Simulation summary

Q: What does r2SCAN+rVV10 give for MoLiRbO<sub>4</sub>(0 1 0) surface [Cc, #9]?
A: The E<sub>surf</sub> is 0.48 J m⁻².

Task: estimate the GGA-PBEsol result for Zr<sub>3</sub>N<sub>2</sub>(11-20) surface [R-3c, #167].
Answer: E<sub>surf</sub> 2.50 J m⁻²